Calculated properties

We ran LDA on the (0001) surface of Ca2Mg4Zn (space group R-3m) (14.8 Å film) and found that its surface energy is 0.6 J/m².
We ran GGA-PBEsol on the (100) surface of Rb2TlBr3 (space group Immm) (9.5 Å film) and found that its surface energy is 0.2 J/m².